DFT results

- orthorhombic W2MoSi6 [C222], under +3% shear between [001] and [010]: PW91 theoretical E_g 0.00 eV
- wurtzite MgTe, biaxial ε_∥ = +1%, (11-20) plane: HSE03 theoretical E_g 2.98 eV [observed: unstrained MgTe (β, wurtzite, P63mc): band gap 3.49 eV (direct)]
- trigonal In5AlP4As2 [P3m1], biaxial ε_∥ = -2%, (0001) plane: PBEsol theoretical E_g 0.38 eV
- orthorhombic MnCu7Bi4 [Amm2]: PBEsol theoretical E_g 0.00 eV
- ScAlN2 [R-3m]: PBE theoretical E_g 0.55 eV
- monoclinic SiO2 [C2], +2% (001) biaxial strain, out-of-plane dimension fixed: HSE06@PBE theoretical E_g 7.28 eV [observed: unstrained SiO2 (amorphous, fused silica): band gap 9.0 eV (298 K)]
- tetragonal CuSbF2I2 [P4mm]: PBE+D3(BJ) theoretical E_g 0.00 eV
- Mo2SSe2Te [P3m1], +2.25% shear strain between [11-20] and [0001]: HSE06 theoretical E_g 0.82 eV
- monoclinic Ga2ScInN4 [P2/m]: LDA theoretical E_g 0.67 eV
- TiMoGe2 [P-6m2], +2.4% biaxial strain in the (0001) plane: PBE theoretical E_g 0.00 eV
- trigonal AlBN2 [P3m1]: WC theoretical E_g 4.09 eV
- orthorhombic Ta3Ge2Si4 [Fmm2]: LDA theoretical E_g 0.00 eV
- tetragonal Sr2TiRuO6 [P4/mmm]: LDA theoretical E_g 0.00 eV
- orthorhombic Sn2GeSi2 [Imm2]: LAK (remark: doubtful: so small a gap may close between the k-points) theoretical E_g 0.06 eV
- rhombohedral InGa4AlP6 [R3], biaxial ε_∥ = +1%, (0001) plane: r2SCAN+D3(BJ) theoretical E_g 1.58 eV
- cubic AuAgCd2 [Fm-3m], constrained to the AuAgZn2 lattice: optB88-vdW theoretical E_g 0.00 eV
- monoclinic MgZnTe2 [Pm]: LDA theoretical E_g 1.55 eV
- cubic Na4BrCl3 [Pm-3m], +4.5% (001) biaxial strain, out-of-plane dimension fixed: revPBE+D3(BJ) theoretical E_g 4.85 eV
- trigonal WMoSe2Te2 [P3m1], biaxial ε_∥ = -1%, (0001) plane: HSE06@PBE theoretical E_g 1.01 eV
- rock-salt AgCl [Fm-3m]: GW (G0W0 from PBE) theoretical E_g 2.14 eV [observed: band gap 3.2 eV (rock-salt, 300 K, indirect)]
- rhombohedral TiNbCo4 [R-3m], under +1.5% shear between [1-100] and [0001]: r²SCAN theoretical E_g 0.00 eV
- rhombohedral InAl3O6 [R3]: LDA theoretical E_g 3.61 eV
- orthorhombic InB3N3Sb [Pmm2], at 2 gigapascals: PBE+D3(BJ) theoretical E_g 0.00 eV
- tetragonal Ba2GaTaO6 [P4/mmm], biaxial ε_∥ = -1.2%, (100) plane: r²SCAN theoretical E_g 1.57 eV